[r²SCAN] orthorhombic ordered Cd0.25Hg0.75Se0.5S0.5 (#35): alloy formation enthalpy from the P-43m parent compounds CdHg3Se4 and CdHg3S4 = 5.327 meV atom⁻¹